{"formula": "CIn₂W₂", "sg": "P6₃/mmc", "xc": "PBEsol", "density of states within about 0.2 eV of the Fermi level [states/eV per atom]": 0.526}
{"formula": "B₄MoRe₂", "sg": "Immm", "xc": "r2SCAN", "density of states within about 0.2 eV of the Fermi level [states/eV per atom]": 0.466}
{"formula": "Mn", "sg": "Fm-3m", "case": "at 10 GPa", "xc": "PBEsol+SOC", "density of states within about 0.2 eV of the Fermi level [states/eV per atom]": 1.403, "enthalpy relative to the P63/mmc structure [meV/atom]": 21.35}
{"formula": "CuK₂LiO₄Pb", "sg": "Cm", "xc": "r2SCAN", "density of states within about 0.2 eV of the Fermi level [states/eV per atom]": 0.286}
{"formula": "CuInO", "sg": "Cmme", "xc": "optB88-vdW", "density of states within about 0.2 eV of the Fermi level [states/eV per atom]": 0.087}
{"formula": "Ge₃Hg₄Sr", "sg": "P4/mmm", "xc": "HSE06", "density of states within about 0.2 eV of the Fermi level [states/eV per atom]": 0.216, "shear modulus (Hill average) [GPa]": 15.03, "Young's modulus (Hill average) [GPa]": 40.93, "elastic constant C11 [GPa]": 62.45, "elastic constant C12 [GPa]": 45.15, "elastic constant C13 [GPa]": 39.76}
{"formula": "Ag₆Cu", "sg": "C2/m", "xc": "vdW-DF2", "remark": "doubtful", "density of states within about 0.2 eV of the Fermi level [states/eV per atom]": 0.248}
{"formula": "B19 PdTi", "sg": "Pmma", "case": "uniaxially strained by +0.5% along [001]", "xc": "rev-vdW-DF2", "density of states within about 0.2 eV of the Fermi level [states/eV per atom]": 1.144, "mean Fermi velocity [10⁵ m/s]": 2.997}
{"formula": "hcp iron", "case": "[112̄0]–[11̄00] shear strain: +3.6%", "xc": "HSE06", "density of states within about 0.2 eV of the Fermi level [states/eV per atom]": 0.823, "mean Fermi velocity [10⁵ m/s]": 5.131, "energy relative to the unstrained cell [meV/atom]": 9.705, "shear stress [GPa]": 8.413}
{"formula": "Ag₂MnO₂Se₂Sr₂", "sg": "I4/mmm", "xc": "PBEsol", "density of states within about 0.2 eV of the Fermi level [states/eV per atom]": 0.232, "spin polarisation near the Fermi level [%]": -60.26, "shear modulus (Hill average) [GPa]": 35.96, "Young's modulus (Hill average) [GPa]": 92.80, "elastic constant C11 [GPa]": 131.2, "elastic constant C12 [GPa]": 58.75}
{"formula": "CoIn", "sg": "Pm3̄m", "xc": "r2SCAN-L", "density of states within about 0.2 eV of the Fermi level [states/eV per atom]": 0.603, "mean Fermi velocity [10⁵ m/s]": 4.895, "spin polarisation near the Fermi level [%]": -5.25, "largest spin moment on one atom [μB]": 0.726}
{"formula": "Al₂GaInSb₄", "sg": "P222", "case": "[010]–[100] shear strain: +1.12%", "xc": "r2SCAN-L", "density of states within about 0.2 eV of the Fermi level [states/eV per atom]": 0.369}
{"formula": "Nb₂S₄Se₂W", "sg": "P3m1", "case": "+1.5% (0001) biaxial strain", "xc": "GFN1-xTB (tight binding)", "remark": "doubtful: it relaxed to a cell whose proportions differ from the given one's by over 8%", "density of states within about 0.2 eV of the Fermi level [states/eV per atom]": 1.042, "energy relative to the unstrained cell [meV/atom]": 4.021, "mean in-plane stress, positive in tension [GPa]": 2.224}
{"formula": "BaGe2", "sg": "P6/mmm", "case": "on the lattice of BaSi2", "xc": "r2SCAN", "density of states within about 0.2 eV of the Fermi level [states/eV per atom]": 0.577, "mean Fermi velocity [10⁵ m/s]": 6.073}
{"formula": "C15 TaV2", "sg": "Fd-3m", "xc": "r2SCAN", "density of states within about 0.2 eV of the Fermi level [states/eV per atom]": 1.588}
{"formula": "Au₃CuIn₃Pt₃", "sg": "P3m1", "xc": "AM05", "density of states within about 0.2 eV of the Fermi level [states/eV per atom]": 0.351}